Calculated properties

When ScCuSi in Cmcm is calculated with PBEsol, the D(E) averaged from about 0.4 eV below to about 0.4 eV above E_F is 0.492 states/eV per atom and the largest normal-mode wavenumber at the simulation cell's Brillouin-zone center is 375.4 cm-1.

We ran HSEsol on orthorhombic Ti₂NbPd in Cmmm, no. 65 and found that its D(E) averaged from about 0.4 eV below to about 0.4 eV above E_F is 0.692 states/eV per atom.

When tetragonal Mg₆NiPtPd₄ in I4/mmm, no. 139 (-0.8% uniaxial strain parallel to [001]) is calculated with r2SCAN+SOC, the D(E) averaged from about 0.4 eV below to about 0.4 eV above E_F is 0.300 states/eV per atom.

We ran LDA on trigonal ordered Ta₁.₅Nb₀.₅VC₃ in P3m1, no. 156 and found that its D(E) averaged from about 0.4 eV below to about 0.4 eV above E_F is 0.402 states/eV per atom.